DFT results

Q: What does DFT (r2SCAN) give for As impurity at the Sigma 3 (111) symmetric tilt boundary about [1$\bar{1}$0] in bcc Mo (on the most open Mo site of the GB, 1 solute/0.69 nm²) (remark: this method missed its lab check)?
A: The segregation energy relative to a substitutional site in bulk Mo (negative = favorable segregation) is -0.70 eV.